Simulation summary

monoclinic Ni2Au2In (space group No. 15), Au-site Ag (next to 2 Au, 2 In and 6 Ni), 1-in-12 replacement by GGA-PBEsol -> lattice constant a 7.106 Å, lattice constant b 12.50 Å, lattice constant c 4.387 Å, mean distance from the doped site to its 10 nearest neighbours 2.712 Å, change in volume per atom -0.011 %
orthorhombic Sr2Cu (space group No. 62), Sr-site La (site 1 of 2), 1-in-16 replacement by r²SCAN -> density of states within about 0.4 eV of the Fermi level 0.868 states/eV per atom
trigonal HfTiPtS6 (space group No. 156), S-site Se (site 6 of 6), 1-in-24 replacement by HSE06+D3(BJ) -> calculated widest gap near the Fermi level 0.588 eV, calculated gap between filled and empty levels 0.588 eV
CsLiTlBi (space group R3m), (11-20) surface, 7.3 Å film by BEEF-vdW -> ionization potential 3.3 eV
tetragonal Zr2Rh2Ag (space group No. 127), Zr-site Ti, 1-in-12 replacement by GGA-PBEsol -> substitution energy 0.3 eV
tetragonal VW2B2 (space group No. 127), vanadium-site Hf, 1-in-6 replacement by r2SCAN+SOC -> substitution energy 1.4 eV
TiNbO4 (space group Cm), N substituting for O (site 7 of 9), 4.17% N by HSE (remark: doubtful: the result may have an error that comes from the set-up or the analysis) -> density of states within about 0.4 eV of the Fermi level 0.190 states/eV per atom
Nb5Au (space group Cmmm), (100) surface, 9.2 Å film by GGA-PBEsol -> work function 4.6 eV
tetragonal SrAu2Zn2 (space group No. 139), (100)-oriented surface, film thickness 8.4 Å by r2SCAN+D3(BJ) -> work function 3.7 eV
tetragonal ZrMoCr2C2 (space group No. 99) by OFR2 -> density of states within about 0.4 eV of the Fermi level 0.621 states/eV per atom
rhombohedral HfCoNiSi3 (space group No. 160), Ni-site Au, 1-in-4 replacement by OFR2 (remark: doubtful: it includes the strain energy of another functional's geometry) -> substitution energy 1.1 eV
Ga3FeN4 (space group P-43m) by GGA-PBEsol (remark: not the ground state) -> volume 11 Å³/atom
ScRuIn (space group I4mm) by PET-OMat-S (machine-learned potential) (remark: without LO-TO splitting) -> highest zone-center phonon 264 cm-1
Pt4NiAu (space group P4/mmm), neutral Ni vacancy, 24-atom cell by GGA-PBEsol -> density of states within about 0.4 eV of the Fermi level 1.221 states/eV per atom, spin polarisation near the Fermi level -1.65 %, net spin moment of the cell 0.724 μB, largest spin moment on one atom 0.191 μB
monoclinic In2GaSb3 (space group No. 12), (001)-oriented surface, film thickness 16.8 Å by HSE -> density of states within about 0.2 eV of the Fermi level 0.399 states/eV per atom
RuRhZnSn (space group F-43m), neutral Sn vacancy, 32-atom cell, from the pure elements by optB86b-vdW (remark: doubtful: it includes the strain energy of another functional's geometry) -> formation energy 4.0 eV
orthorhombic ordered Sn1.5Ge2.5C (space group No. 44), (100)-oriented surface, film thickness 7.7 Å by PET-OMAD-S (machine-learned potential) -> surface energy 0.7 J/m2
orthorhombic calcium silicon nitride (space group No. 33), N-site P (site 1 of 2), 1-in-16 replacement by SevenNet-l3i5+D3(BJ) (machine-learned potential) -> substitution energy 2.7 eV
hexagonal BaCdOS (space group No. 186), (11-20)-oriented surface, film thickness 4.2 Å by r2SCAN+D3(BJ) -> electron affinity 1.9 eV
trigonal TiPt3Te8 (space group No. 164), neutral vacant Te site (site 1 of 4), simulation box of 36 atoms by r2SCAN+D3(BJ) -> mean outward shift of the defect site's first shell of neighbours 0.050 Å, largest shift of a host atom 0.117 Å
orthorhombic Ca2Ni (space group No. 62), (010)-oriented surface, film thickness 3.9 Å by GGA-PBEsol -> work function 2.9 eV
rhombohedral ordered Cd0.25Hg0.75Se0.5Te0.5 (space group No. 160), (11-20)-oriented surface, film thickness 8.9 Å by BEEF-vdW -> ionization potential 5.4 eV
monoclinic Zr3MoC2N2 (space group No. 8), (010)-oriented surface, film thickness 4.8 Å by r²SCAN -> work function 3.2 eV
hexagonal CaLaRh4In2 (space group No. 187), (11-20)-oriented surface, film thickness 4.5 Å by GGA-PBEsol -> work function 3.6 eV
tetragonal ScCu4ZnAl2 (space group No. 123), neutral vacant Cu site, 32-atom host supercell, chemical potentials taken from the elemental phases by r²SCAN -> formation energy 0.4 eV
monoclinic ScHf2Zn9 (space group No. 12), (100)-oriented surface, film thickness 8.4 Å by HSE -> work function 4.0 eV
orthorhombic ordered Sn0.375Ge0.625 (space group No. 25), Sn-site Bi (site 1 of 3), 1-in-12 replacement by optB86b-vdW (remark: doubtful: it includes the strain energy of another functional's geometry) -> substitution energy 0.8 eV
tetragonal RuPt (space group No. 129) by HSE -> calculated band gap 0.0 eV
monoclinic Ir2CoGe4 (space group No. 12), (110)-oriented surface, film thickness 9.8 Å by HSE (remark: doubtful: it includes the strain energy of another functional's geometry) -> surface energy 1.6 J/m2
tetragonal CaCu2P2 (space group No. 129), (100)-oriented surface, film thickness 6.0 Å by r²SCAN -> calculated band gap 0.0 eV
monoclinic Cs2Sr2STe2 (space group No. 12) by r²SCAN -> formation energy -1.7 eV/atom
monoclinic Pb3SnTe2Se2 (space group No. 12) by GGA-PBEsol -> volume 30 Å³/atom